| Formula | Case | Method | Remark | Result |
|---|---|---|---|---|
| initially adsorbate-free Ru(0001) slab with F added at an areal density of 4.0 nm⁻² | recoil ejection of F from the surface, kick along the outward normal to the F atom, which has 3 F-Ru bonds to the surface and lies 0.01 Å below the highest atom, 0.76 nm² cell at 0 K, one trajectory after a recoil of 4.32 eV | r2SCAN molecular dynamics | the fragment may still share charge with the slab where its flight was stopped | PE gain (t = 8.33 fs) 0.79 eV; PE gain (t = 18.15 fs) 1.98 eV; PE gain (t = 28.22 fs) 2.75 eV; PE gain (t = 43.21 fs) 3.24 eV; PE gain (t = 60.78 fs) 3.47 eV |
| chlorinated α-Al2O3(0001), with 5.1 terminal Cl and 5.1 bridging OH per nm² | recoil ejection of Cl from the surface, kick along the outward normal to the Cl atom, which has 1 Cl-Al bond to the surface and is outermost, 1.37 nm² cell at 0 K, one trajectory after a recoil of 6.463 eV | r2SCAN molecular dynamics | - | PE gain (t = 8.8 fs) 1.09 eV; PE gain (t = 19.3 fs) 2.56 eV; PE gain (t = 31.3 fs) 3.77 eV; PE gain (t = 47.8 fs) 4.80 eV; PE gain (t = 67.3 fs) 5.32 eV |
| H-terminated Si(110) with an additional 1.6 H per nm² | recoil ejection of H from the surface, kick along the outward normal to the H atom, which has 1 H-Si bond to the surface and is outermost, 1.25 nm² cell at 0 K, one trajectory after a recoil of 3.901 eV | r2SCAN molecular dynamics | - | PE gain (t = 2.07 fs) 1.03 eV; PE gain (t = 4.69 fs) 2.41 eV; PE gain (t = 8.47 fs) 3.15 eV; PE gain (t = 13.69 fs) 3.46 eV |
| initially bare W(110), then modified (added F: 21.2 per nm²) | recoil ejection of F from the surface, kick along the outward normal to the F atom, which has 1 F-W bond to the surface and is outermost, 0.85 nm² cell at 0 K, one trajectory after a recoil of 6.779 eV | r2SCAN molecular dynamics | - | PE gain (t = 6.86 fs) 1.95 eV; PE gain (t = 15.55 fs) 3.98 eV; PE gain (t = 27.18 fs) 5.10 eV; PE gain (t = 39.39 fs) 5.44 eV; PE gain (t = 56.79 fs) 5.45 eV |
| initially bare β-Si3N4(10-10), then modified (added HF: 0.8 per nm²) | recoil ejection of NH from the surface, kick along the outward normal to the group NH as a whole, which has 2 N-Si bonds to the surface and whose N lies 2.06 Å below the highest atom, 1.32 nm² cell at 0 K, one trajectory after a recoil of 9.198 eV | r2SCAN molecular dynamics | - | PE gain (t = 5.15 fs) 2.22 eV; PE gain (t = 11.48 fs) 4.81 eV; PE gain (t = 21.35 fs) 6.96 eV; PE gain (t = 34.05 fs) 7.25 eV; PE gain (t = 51.27 fs) 6.94 eV; PE gain (t = 71.26 fs) 7.22 eV |
| initially adsorbate-free Mo(100) slab with Cl added at an areal density of 10.1 nm⁻² | recoil ejection of Cl from the surface, kick along the outward normal to the Cl atom, which has 2 Cl-Mo bonds to the surface and is outermost, 0.79 nm² cell at 0 K, one trajectory after a recoil of 3.985 eV | r2SCAN molecular dynamics | - | PE gain (t = 13.12 fs) 0.83 eV; PE gain (t = 24.69 fs) 1.63 eV; PE gain (t = 41.26 fs) 2.36 eV; PE gain (t = 57.94 fs) 2.75 eV; PE gain (t = 81.78 fs) 2.86 eV |
| aminated monoclinic HfO2(001) with 3.8 bridging NH2 and 3.8 bridging OH per nm² | recoil ejection of H from the surface, kick along the outward normal to the H atom, which has 1 H-O bond to the surface and lies 1.39 Å below the highest atom, 1.06 nm² cell at 0 K, one trajectory after a recoil of 6.002 eV | r2SCAN molecular dynamics | - | PE gain (t = 1.63 fs) 1.06 eV; PE gain (t = 3.59 fs) 3.20 eV; PE gain (t = 6.4 fs) 4.73 eV; PE gain (t = 13.51 fs) 5.25 eV; PE gain (t = 23.12 fs) 5.26 eV; PE gain (t = 32.08 fs) 5.24 eV |
| Cl:Si0.5Ge0.5(100)-2×1 with one terminal Cl on each of the two atoms of every dimer | one impact of a neutral 25 eV Xe atom, incident along the normal, on a line that passes 0.53 Å from Cl 2.0 Å above the top and 1.22 Å from Ge at the top, slab at 0 K, depths below the host's highest atom, negative above it | r2SCAN molecular dynamics | one trajectory, not a mean | PE gain (t = 1.3 fs) -0.02 eV; PE gain (t = 11.6 fs) 0.02 eV; PE gain (t = 22.3 fs) 0.55 eV; PE gain (t = 33.4 fs) 3.41 eV; PE gain (t = 46.2 fs) 9.03 eV; PE gain (t = 67.8 fs) 6.69 eV |